According to SCAN+rVV10, InB3P3As [No. 156] has a cell volume per atom of 15.4 Å^3/atom.